{"formula": "D0c Pt3Al", "case": "Mn-for-Al substitution, 1 of 8 replaced", "xc": "HSE06", "net spin moment of the cell [μB]": 6.203, "largest spin moment on one atom [μB]": 4.418}
{"formula": "YFeC", "sg": "P42/mmc", "case": "Lu substituting for Y, 1 in 8", "xc": "r2SCAN", "substitution energy [eV]": -0.01}
{"formula": "K2CuIrH6", "sg": "P-3m1", "case": "(11-20) surface, 8.4 Å film", "xc": "r²SCAN+D3(BJ)", "ionization potential [eV]": 3.40}
{"formula": "RhPoBr", "sg": "C2/m", "xc": "rVV10", "volume [Å³ per atom]": 26.7}
{"formula": "HfNb2Mo3N6", "sg": "P312", "case": "W-for-Nb substitution (site 2 of 2), 1 of 6 replaced", "xc": "WC", "remark": "doubtful: it includes the strain energy of another functional's geometry", "substitution energy [eV]": 1.60}
{"formula": "YPd3Ga4", "sg": "P4/mmm", "xc": "PET-MAD-S 1.6 (machine-learned potential)", "shear modulus (Hill average) [GPa]": 13.31, "Young's modulus (Hill average) [GPa]": 38.30, "elastic constant C11 [GPa]": 108.5, "elastic constant C12 [GPa]": 101.1, "elastic constant C13 [GPa]": 101.3, "elastic constant C33 [GPa]": 125.0}
{"formula": "W2Ru3Co3", "sg": "P-6m2", "case": "neutral antisite W on the Co sublattice, 24-atom cell, chemical potentials of the pure elements", "xc": "HSE06", "remark": "doubtful: it includes the strain energy of another functional's geometry", "defect formation energy [eV]": 0.29}
{"formula": "Pd2Ni", "sg": "Immm", "case": "(001) surface, 12.2 Å film", "xc": "HSE06", "density of states within about 0.2 eV of the Fermi level [states/eV per atom]": 0.330, "spin polarisation near the Fermi level [%]": -36.80}
{"formula": "Zr4IrPt3Ga2Al2", "sg": "Imm2", "xc": "r2SCAN", "density [g/cm³]": 10.71, "mean distance to the nearest neighbour [Å]": 2.669, "lattice constant a [Å]": 4.421, "lattice constant b [Å]": 12.21, "lattice constant c [Å]": 7.678, "mean distance from Pt to its 11 nearest neighbours [Å]": 2.889}
{"formula": "SrGe2", "sg": "Pnma", "case": "Ba substituting for Sr (9-fold site), 1 in 8", "xc": "r²SCAN+D3(BJ)-ATM+SOC", "substitution energy [eV]": 0.06}
{"formula": "MgHf4S8", "sg": "C2/m", "xc": "PBEsol", "density of states within about 0.4 eV of the Fermi level [states/eV per atom]": 0.321}
{"formula": "Ag4Cu5", "case": "film with its surfaces parallel to the (001) planes, approximately 12 Å thick, {531} in cubic notation, with platinum replacing the outermost silver", "xc": "HSE06", "calculated band gap [eV]": 0.00}
{"formula": "TaNi7As2", "sg": "I4/mmm", "xc": "MACE-MPA-0 (machine-learned potential)", "volume [Å³ per atom]": 13.2}
{"formula": "Co3PtNi2 (100)", "sg": "C2/m", "case": "11.4 Å thick film", "xc": "r2SCAN", "work function [eV]": 4.43}
{"formula": "CoPtCu (110)", "sg": "P4mm", "case": "7.6 Å thick film", "xc": "PBEsol", "surface energy [J/m²]": 2.21}
{"formula": "Co2AuAgSn4", "sg": "P2/m", "case": "neutral Co-on-Sn antisite (next to 2 Ag, 1 Au, 3 Co and 3 Sn), 32-atom cell", "xc": "r2SCAN", "remark": "doubtful", "mean outward shift of the defect site's first shell of neighbours [Å]": -0.091, "largest shift of a host atom [Å]": 0.202}
{"formula": "Ag2GeS3", "sg": "Cmc2_1", "case": "Sn-for-Ge substitution, 1 of 6 replaced", "xc": "HSE06", "substitution energy [eV]": -0.01}
{"formula": "La3Ni2Ge2 (010)", "sg": "Immm", "case": "8.6 Å thick film", "xc": "HSE06", "work function [eV]": 2.61}
{"formula": "CdIn2SiAs4", "sg": "I-42m", "xc": "vdW-DF3-opt2", "calculated band gap [eV]": 0.00}
{"formula": "PtZnIn", "case": "film with its surfaces parallel to the (110) planes, roughly 11 Å in thickness, outermost In sites occupied by Al", "xc": "LDA", "density of states within about 0.2 eV of the Fermi level [states/eV per atom]": 0.447}
{"formula": "YPt2Cu2", "sg": "I4/mmm", "xc": "MACE-MPA-0 (machine-learned potential)", "shear modulus (Hill average) [GPa]": 30.67, "Young's modulus (Hill average) [GPa]": 84.99, "elastic constant C11 [GPa]": 143.6, "elastic constant C12 [GPa]": 97.95, "elastic constant C13 [GPa]": 115.2, "elastic constant C33 [GPa]": 201.3}
{"formula": "RuCoPbO6", "sg": "P312", "case": "neutral O monovacancy, 27-atom cell, chemical potentials of the pure elements", "xc": "WC", "remark": "doubtful: it includes the strain energy of another functional's geometry", "defect formation energy [eV]": 2.69}
{"formula": "MgZn2SeTe2", "sg": "P3m1", "case": "neutral native Zn interstitial, 24-atom cell, chemical potentials of the pure elements", "xc": "r2SCAN", "defect formation energy [eV]": 2.34}
{"formula": "Ti2Ir6B", "sg": "Fm-3m", "case": "Sc substituting for Ti, 1 in 8", "xc": "r2SCAN", "lattice constant a [Å]": 7.911, "mean distance from the doped site to its 12 nearest neighbours [Å]": 2.839, "change in volume per atom [%]": 0.506}